* delafossite CuInO2: r²SCAN+rVV10 computed max. energy gap near EF 0.650 eV, computed energy gap between occupied and unoccupied states 0.650 eV
* Si7CGe6 (R3), Ga-for-Si substitution (site 3 of 3), substituted fraction x = 1/14: AM05 computed max. energy gap near EF 0.374 eV, computed energy gap between occupied and unoccupied states 0.000 eV